crystal & symmetry & system & method & mean isomer shift δ with respect to CaSnO$_3$ or SnO$_2$ [mm/s] \\
\hline
rhombohedral SnNb$_2$O$_6$ (tin niobate) & R3m, No. 160 & 119Sn Mössbauer resonance & r²SCAN & 3.57 \\
Y4AlSn3 & Pmm2 & 119Sn Mössbauer spectrum & r²SCAN & 1.84 \\
orthorhombic Sn$_3$Zn$_5$Ba$_2$ & Ibam, No. 72 & 119Sn Mössbauer resonance & r²SCAN & 1.98 \\
orthorhombic Sn$_4$RhCoCa$_2$ & Amm2, No. 38 & 119Sn Mössbauer resonance & r²SCAN & 1.87 \\